Simulation summary

According to r²SCAN, Ba3Pt7Cu2 (R-3m) has a principal EFG component Vzz at the Cu site of -5.04 ×10²¹ V/m², a ηQ(Cu) of 0.00, a modulus of the copper nuclear quadrupole coupling e²Qq/h of 26.8 MHz and a highest pure quadrupole resonance frequency of copper of 13.4 MHz.
According to r²SCAN, LaOBr (P4/nmm) has a G-modulus of 27.6 GPa, a Young modulus of 67.8 GPa, a lateral contraction ratio ν of 0.23, a ρ_calc of 5.94 g cm⁻³, a modulus of hydrostatic compression of 26.3 GPa and an AU of 4.9. As measured, it has a density of 6.11 g/cm³ (PbFCl type, X-ray density from lattice constants, X-ray diffraction).
At the r²SCAN level, SrIrO3 (R-3c) shows a density of states at the Fermi energy including spin-orbit interaction of 0.31 per eV per atom.
At the r²SCAN level, Y6Pd2In (Immm) shows a volume-normalised absorption cross-section of a small spherical particle in water over 400–700 nm of 23 μm²/μm³ and a volume-normalised absorption cross-section of a small spherical particle in water over 700–1350 nm of 5.5 μm²/μm³.
At the r²SCAN level, Y2IrPt3Si4 (P-4m2) shows a Drude plasma frequency of 4.56 eV, a square root of the mean-square Fermi velocity of 6.15 ×10⁵ m/s, a figure of merit ρ0λ of 15.0 ×10⁻¹⁶ Ω m², a smallest intraband plasma frequency of 3.94 eV, a ħω_p (max) of 4.84 eV and a ρλ product along the best axis of 13.1 ×10⁻¹⁶ Ω m².
According to r²SCAN+U+rVV10, UTiCl6 (C2/m) has a mean net atomic charge of U from Bader analysis of 2.33 e, a mean net atomic charge of Ti from Bader analysis of 1.70 e and a mean net atomic charge of Cl from Bader analysis of -0.67 e.
According to r²SCAN+rVV10, CsInBr3 (P-1) has a mean net atomic charge of Cs from Bader analysis of 0.86 e, a mean net atomic charge of In from Bader analysis of 1.04 e and a mean net atomic charge of Br from Bader analysis of -0.63 e.
At the r²SCAN level, LiTl4F5 (I4/m) shows a r2SCAN band gap without spin-orbit coupling of 2.85 eV.
According to r²SCAN, ScMgAg2 (P4/mmm) has an average volume of scandium atoms by Bader partitioning of 11.8 Å3, an average volume of magnesium atoms by Bader partitioning of 6.7 Å3 and an average volume of silver atoms by Bader partitioning of 28.9 Å3.
According to r²SCAN+U, K2MnO4 (Pnma) has an enthalpy of formation of -1.69 eV atom⁻¹. Experimentally, it has a formation enthalpy of -1180 kJ/mol (orthorhombic).
At the HSE level, K2PaU2S6 (C2/m) shows a calculated electronic band gap of 0.84 eV.
At the r²SCAN level, Ba2DySbO6 (Fm-3m) shows a G-modulus of 88.1 GPa, a Young modulus of 220 GPa, a lateral contraction ratio ν of 0.25, a ρ_calc of 7.25 g cm⁻³, a modulus of hydrostatic compression of 147 GPa and an AU of 0.14. Experimentally, it has a density of 7.259 g/cm³ (cubic).